Simulation summary

SrPt4Ge12 (Im-3), Au substituting for Pt, 25% Au by r²SCAN → lattice constant a 8.717 Å, average of the 6 shortest interatomic distances from the doping site 2.595 Å, volume change per atom 1.186 %
SnGe2SeTe2 (Cm) by GGA-PBEsol → lattice constant a 18.28 Å, b lattice parameter 4.169 Å, lattice parameter c 4.231 Å, ρ_calc 6.306 g/cm^3, mean nearest-neighbor separation 2.795 Å, lattice parameter β (conventional cell) 102.3 deg
Ca5AuZn4 (P4/mmm) by r²SCAN → lattice constant a 3.628 Å, lattice parameter c 18.41 Å
Al2B5N7 (C2) by r²SCAN → lattice constant a 8.623 Å, b lattice parameter 3.840 Å, lattice parameter c 6.035 Å
Si3Ge2Sn (Pmm2), Sb_Sn (site 1 of 2), 1 out of 4 by r²SCAN → lattice constant a 4.026 Å, b lattice parameter 4.034 Å, lattice parameter c 17.14 Å, average of the 4 shortest interatomic distances from the doping site 2.618 Å, volume change per atom 0.044 %
CaLa6Te8 (I4/mmm) by r²SCAN → lattice constant a 9.155 Å, lattice parameter c 12.95 Å
calcium ruthenium trioxide (P6322) by GGA-PBEsol → lattice constant a 5.444 Å, lattice parameter c 5.102 Å, ρ_calc 4.797 g/cm^3, mean nearest-neighbor separation 2.062 Å, mean nearest-neighbour (NN) distance of calcium for a coordination number of 6 2.351 Å
In6Ga (C2/m) by GGA-PBEsol → lattice constant a 9.978 Å, b lattice parameter 4.896 Å, lattice parameter c 7.076 Å
Cs2NaLiTe2 (P-4m2), I substituting for Te, 1 in 8 by r²SCAN → lattice constant a 5.255 Å, lattice parameter c 8.466 Å, average of the 4 shortest interatomic distances from the doping site 3.393 Å, volume change per atom 1.541 %
La2Ir4InGa3 (P-4m2), Tl_In, 1 out of 4 by r²SCAN → lattice constant a 4.334 Å, lattice parameter c 10.49 Å, average of the 4 shortest interatomic distances from the doping site 2.675 Å, volume change per atom 0.271 %
YRu2Ge2 (I4/mmm), Sb_Ge, 1 out of 10 by r²SCAN → lattice constant a 4.261 Å, lattice parameter c 9.897 Å, average of the 5 shortest interatomic distances from the doping site 2.565 Å, volume change per atom 1.836 %
Cu6InO8 (I4/mmm), N_O, 1 out of 16 by r²SCAN → lattice constant a 6.453 Å, lattice parameter c 9.123 Å, average of the 3 shortest interatomic distances from the doping site 1.880 Å, volume change per atom -0.180 %
Pd5Zn6 (C2/m), Ni_Pd (site 3 of 3), 1 out of 15 by r²SCAN → lattice constant a 7.194 Å, b lattice parameter 12.87 Å, lattice parameter c 4.309 Å, average of the 14 shortest interatomic distances from the doping site 2.746 Å, volume change per atom -0.855 %
Sr3Pt4Zn4 (C2/m), Ga_Zn (4-fold site), 1 out of 12 by r²SCAN → lattice constant a 6.085 Å, b lattice parameter 25.96 Å, lattice parameter c 4.309 Å, average of the 4 shortest interatomic distances from the doping site 2.521 Å, volume change per atom 0.110 %
lutetium orthoaluminate (Imma), Cd_Al, 1 out of 8 by r²SCAN → lattice constant a 5.207 Å, b lattice parameter 7.641 Å, lattice parameter c 5.216 Å, average of the 6 shortest interatomic distances from the doping site 2.138 Å, volume change per atom 4.612 %
TaV4Mo5 (P4/mmm) by r²SCAN → lattice constant a 3.093 Å, lattice parameter c 15.45 Å, ρ_calc 9.710 g/cm^3, mean nearest-neighbor separation 2.665 Å, shortest interatomic contact 2.652 Å
FrSbO3 (R-3), P_O, 1 out of 18 by GGA-PBEsol → lattice constant a 5.463 Å, lattice parameter c 27.60 Å, average of the 2 shortest interatomic distances from the doping site 2.544 Å, volume change per atom 3.501 %
WRu2 (C2/c), Nb_W, 1 out of 16 by r²SCAN → lattice constant a 5.403 Å, b lattice parameter 5.402 Å, lattice parameter c 12.12 Å, average of the 12 shortest interatomic distances from the doping site 2.777 Å, volume change per atom 0.272 %
Mg3SnSe4 (I-42m), Pb substituting for Sn, 1 in 5 by r²SCAN → lattice constant a 6.182 Å, lattice parameter c 12.15 Å, average of the 4 shortest interatomic distances from the doping site 2.939 Å, volume change per atom 0.192 %
CePd2Zn3 (P6/mmm), Ag_Zn, 1 out of 18 by GGA-PBEsol → lattice constant a 5.225 Å, lattice parameter c 4.336 Å, average of the 8 shortest interatomic distances from the doping site 2.686 Å, volume change per atom 0.529 %
Hf2TiN2 (C2/m), O_N (next to 5 Hf and 1 Ti), 1 out of 12 by r²SCAN → lattice constant a 10.05 Å, b lattice parameter 4.619 Å, lattice parameter c 6.146 Å, average of the 6 shortest interatomic distances from the doping site 2.279 Å, volume change per atom -0.126 %
Li2Tl (Cmcm), Cd_Tl, 1 out of 12 by r²SCAN → lattice constant a 4.681 Å, b lattice parameter 10.21 Å, lattice parameter c 4.739 Å, average of the 14 shortest interatomic distances from the doping site 3.109 Å, volume change per atom -0.302 %
strontium selenite (Pnma), S_Se, 1 out of 8 by HSE06 → lattice constant a 12.57 Å, b lattice parameter 5.480 Å, lattice parameter c 4.466 Å, average of the 3 shortest interatomic distances from the doping site 1.530 Å, volume change per atom -0.876 %
In3S4 (I41/amd), Na substituting for In (6-fold site), 1 in 12 by GGA-PBEsol → lattice constant a 7.766 Å, lattice parameter c 10.85 Å, average of the 6 shortest interatomic distances from the doping site 2.738 Å, volume change per atom -1.452 %
In2CrAlO6 (R3), F_O (site 2 of 2), 16.7% F doping by GGA-PBEsol → lattice constant a 5.339 Å, lattice parameter c 13.90 Å, average of the 4 shortest interatomic distances from the doping site 2.238 Å, volume change per atom 6.804 %
calcite-type indium(III) borate (R-3c) by r²SCAN → lattice constant a 4.850 Å, lattice parameter c 15.51 Å, ρ_calc 5.473 g/cm^3, mean nearest-neighbor separation 1.538 Å, mean nearest-neighbour (NN) distance of indium for a coordination number of 6 2.174 Å; vs measured: a = 4.78, c = 15.49 Å (G0_1 (calcite type))
Pd2B (Pnnm), N_B, 1 out of 8 by r²SCAN → lattice constant a 4.625 Å, b lattice parameter 5.223 Å, lattice parameter c 3.155 Å, average of the 6 shortest interatomic distances from the doping site 2.118 Å, volume change per atom 0.079 %
HZn2BO4 (P21), Si_B, 25% Si doping by HSE06 → lattice constant a 5.808 Å, b lattice parameter 4.988 Å, lattice parameter c 7.170 Å, average of the 3 shortest interatomic distances from the doping site 1.626 Å, volume change per atom 2.088 %
HfTi2VSe8 (P2/m) by r2SCAN+D3(BJ) → lattice constant a 6.053 Å, b lattice parameter 7.141 Å, lattice parameter c 6.179 Å, ρ_calc 5.949 g/cm^3, mean nearest-neighbor separation 2.547 Å, lattice parameter β (conventional cell) 90.22 deg
clinopyroxene magnesium metagermanate, Zn_Mg (site 1 of 2), 1 out of 8 by HSE06 → lattice constant a 9.637 Å, b lattice parameter 8.970 Å, lattice parameter c 5.169 Å, average of the 6 shortest interatomic distances from the doping site 2.112 Å, volume change per atom 0.311 %
RbK2LaBr6 (R3), Y_La, 1 out of 4 by r²SCAN → lattice constant a 8.183 Å, lattice parameter c 21.34 Å, average of the 6 shortest interatomic distances from the doping site 2.815 Å, volume change per atom -1.207 %
Tb2NiAs2 (P63/mmc), Co_Ni, 1 out of 6 by GGA-PBEsol → lattice constant a 4.059 Å, lattice parameter c 13.96 Å, average of the 3 shortest interatomic distances from the doping site 2.341 Å, volume change per atom -0.258 %